{"formula": "Si₄O₅N₂ in non-crystalline form", "case": "reaction Si-N + HF → Si-F + H-N of one molecule with one Si-N bond, attack at Si bearing 2 O and 2 N, one 1.73 Å bond chosen as representative, leaving N attached to 3 Si with its other bonds 107° and 129° from it", "xc": "transition-state theory on r²SCAN+rVV10", "remark": "not checked against measurements; a learned potential made the glass; the attacked bond doesn't fully break; no tunnelling or back reaction", "base-10 logarithm of the ZPE-inclusive rate prefactor in s⁻¹ at 900 °C": 12.3}
{"formula": "reaction H2O* + O* → 2 OH* on Al-terminated γ-TiAl(110)", "xc": "rev-vdW-DF2", "remark": "not checked against measurements", "reaction energy with each species adsorbed separately [eV]": 0.07}
{"formula": "amorphous InGaZnO4", "case": "O atom (neighbours Ga at 1.90 Å (which has 4 O), Zn at 2.05 Å (4 O), In at 2.16 Å (5 O), In at 2.30 Å (6 O)), defect-free, quenched sample 3, 1 eV broadening, energy scale calibrated to ZnO's measured peak", "xc": "r²SCAN with half a core hole", "remark": "not checked against measurements; a learned potential made the glass", "O K-edge absorption cross section at the 1st of 3 peaks [Mb]": 1.36, "absolute height of the 2nd of 3 peaks in the oxygen K-edge absorption spectrum [Mb]": 0.96, "σ_abs at the 3rd of 3 O K-edge peaks [Mb]": 0.45}
{"formula": "gaseous SiFCl2I", "case": "name: dichlorofluoroiodosilane", "xc": "ωB97M-V//ωB97X-D3(BJ)", "remark": "not checked against measurements", "EA (adiabatic) [eV]": 1.09, "vertical electron detachment energy of the anion [eV]": 2.74}
{"formula": "clean (110) surface of tungsten", "case": "reaction Si(OH)(OtBu)3 → Si(OH)(OtBu)2* + OtBu* (Si(OH)(OtBu)3 = tris(tert-butoxy)(hydroxy)silane), in-plane cell area 1.13 nm², pressure of the gas 10 Pa", "xc": "transition-state theory on r²SCAN+rVV10", "remark": "this method missed its lab check on sticking probabilities; crowded by its periodic images; the adsorbed molecule has a nearly broken bond; with estimated vibrations", "common logarithm of the net per-site reaction rate in s⁻¹ at 150 °C, competition from other reactions ignored": 4.2, "common logarithm of the net per-site reaction rate in s⁻¹ at 250 °C, competition from other reactions ignored": 4.2, "common logarithm of the net per-site reaction rate in s⁻¹ at 350 °C, competition from other reactions ignored": 4.1, "common logarithm of the net per-site reaction rate in s⁻¹ at 450 °C, competition from other reactions ignored": 4.1}
{"formula": "SiO₂ on strained Si₀.₇₅Ge₀.₂₅(110), lattice-matched in-plane to Si", "case": "Si dangling bond (backed by three Si, a centre of the Pb family) near the interface, 0.9 Å into the Si0.75Ge0.25 from interface 1, total charge 0, reaction: Si• + H2O → Si-OH + H", "xc": "HSE06 + transition-state theory with a kT/h prefactor", "remark": "one path at one site in one model; the bonds that change differ from those named; the released atom ends up bonded, not free; not checked against measurements", "log10 kr (s⁻¹, ZPE-corrected, T = 125 °C)": 4.9, "log10 kr (s⁻¹, ZPE-corrected, T = 400 °C)": 8.4}
{"formula": "bare monoclinic HfO2(001)", "case": "ordered monolayer of the carboxylic acid C11H5F17O2 (R-COOH → RCOO* + H*, R = 1H,1H,2H,2H-perfluorodecyl, H* on a surface anion), 1.9 molecules per nm², 1 per cell", "xc": "rev-vdW-DF2", "remark": "this kind of calculation missed its lab check; includes a rearrangement of the surface", "monolayer thickness (top atom of the uncoated surface to top atom of the molecules, excluding H) [Å]": 8.6}
{"formula": "decomposition of surface-bound BOH to surface-bound OH and boron adatom on Mo(111)", "xc": "harmonic transition-state theory on optB88-vdW//rev-vdW-DF2", "remark": "the same calculation in rev-vdW-DF2 missed its lab check on barriers", "base-10 logarithm of the forward reaction rate constant in s⁻¹ at 200 °C": 6.6, "base-10 logarithm of the forward reaction rate constant in s⁻¹ at 300 °C": 7.7, "base-10 logarithm of the forward reaction rate constant in s⁻¹ at 400 °C": 8.6, "300 °C reverse rate constant per site at unit coverages, log10(k/s⁻¹)": 6.4}
{"formula": "second intermediate in the aqueous cleavage of the Ge-O bond of GeCl3-OGeH3 (a cluster model of GeO2) by water", "case": "3 further explicit waters, in pure water, associative path; at this point: adduct", "xc": "ωB97M-V/SMD//B3LYP-D4", "Wiberg bond index of the Ge–O bond to the leaving group": 0.72, "IAO net charge q(Ge) of the central atom [e]": 1.33, "leaving-oxygen IAO charge [e]": -0.89}
{"formula": "sp²-hybridized amorphous BN", "case": "reaction B-N + NH3 → B-NH2 + H-N of one molecule with one B-N bond, for cleavage of one 1.51 Å bond chosen for its low transition- and final-state energies, with attack on B bound to 3 N and the leaving N bridging 3 B at 105° and 135° to the cleaved bond", "xc": "PBE0-D3(BJ) on r²SCAN+rVV10 geometries", "remark": "the glass is a bond-switching model; the molecule is no longer intact at the start", "calculated Γ-point electronic gap of the cell in the initial state (molecule in place, not yet reacted) [eV]": 4.13}
{"formula": "alpha-quartz SiO2", "sg": "P3221", "case": "As on Si's site next to F on O's site, charge -1, spin 1/2, about C1 symmetry, nucleus: O with 2 Si at 1.61 Å, 3.53 Å from the atom with the most spin", "xc": "HSE06", "remark": "this charge is never the stable one", "p-projected spin magnetization within the atom's PAW sphere [electrons]": 0.004}
{"formula": "isolated slab with 8 metal-atom layers built from bulk P21/c ZrO₂ in the (110) orientation", "case": "+1.5% equibiaxial strain, adsorbate-free", "xc": "PBEsol on r²SCAN+rVV10 geometries", "remark": "not checked against measurements", "surface formation energy (mean of both faces, relative to the equally strained crystal) [J m-2]": 1.3, "total energy minus that of the strain-free bulk P21/c structure [meV per cation]": 430.6, "relative energy of the identically strained bulk counterpart (unstrained monoclinic P21/c bulk taken as zero) [meV per cation]": 18.6, "magnitude of the vacuum-level step across the film [eV]": 0.00}